With DD-RSH-CAM, we obtain for potassium incorporated on the aluminum sublattice (K(Al)) in ordered AlSb0.125As0.875 (F-43m) (site 16e of an ordered alloy, 4 As neighbours, ⟨d⟩ = 2.48 Å) a nearest-neighbour distance d_NN of K (neighbour: As), charge -2 of 2.93 Å and a Δr(K) from the lattice site, q = -2 of 0.71 Å.
Calculations on K on Al's site in In3AlAs4 (P-43m) (an ordered alloy) with HSE yield a nearest-neighbour distance d_NN of K (neighbour: As), charge +1 of 3.12 Å, a Δr(K) from the lattice site, q = +1 of 1.18 Å, a nearest-neighbour distance d_NN of K (neighbour: As), charge 0 of 3.00 Å, a Δr(K) from the lattice site, q = 0 of 1.03 Å, a nearest-neighbour distance d_NN of K (neighbour: As), charge -1 of 2.91 Å and a Δr(K) from the lattice site, q = -1 of 0.91 Å.